Compound & Space group & Case & Functional & Remark & Surface energy per unit area [J m⁻²] \\
\hline
Heusler AlCu2Sc (110) surface & - & 6.5 Å thick film & rVV10 & doubtful: it includes the strain energy of another functional's geometry & 1.60 \\
Ti6WIr5 & Cmmm & (010) surface, 12.9 Å film & PET-OMat-S (machine-learned potential) & - & 1.84 \\
Ru2LaSiAs (100) surface & I4mm & 10.5 Å thick film & SG4 & doubtful: it includes the strain energy of another functional's geometry & 2.05 \\
BiRu2O6 (11-20) surface & P-31m & 10.4 Å thick film & DFT-r2SCAN & - & 1.17 \\
Hf3O (11-20) surface & P6_322 & 8.3 Å thick film & HISS & doubtful: it includes the strain energy of another functional's geometry & 2.84 \\
Ag2PdBa (10-10) surface & R-3m & 8.0 Å thick film & DFT-HSE06 & doubtful: it includes the strain energy of another functional's geometry & 0.61 \\
Zn4HgS3Se2 (100) surface & Imm2 & 7.9 Å thick film & HISS+SOC & doubtful: it includes the strain energy of another functional's geometry & 0.40 \\
GaGe2Bi (110) surface & I-42d & 6.4 Å thick film & HSEsol & doubtful: it includes the strain energy of another functional's geometry & 0.68 \\
MgCd2O3 & Cmc21 & (100) surface, 10.5 Å film & DFT-HSE06 & - & 0.90 \\
Bi2Ca3Sb (10-10) surface & P6_3/mcm & 14.3 Å thick film & r²SCAN+SOC & doubtful: it includes the strain energy of another functional's geometry & 0.61 \\
In5Sr (10-10) surface & P6/mmm & 4.5 Å thick film & DFT-r2SCAN & - & 0.57 \\
Mg3Y3IrPt2 & P-62m & (10-10) surface, 12.6 Å film & MACE-MPA-0 (machine-learned potential) & - & 1.05 \\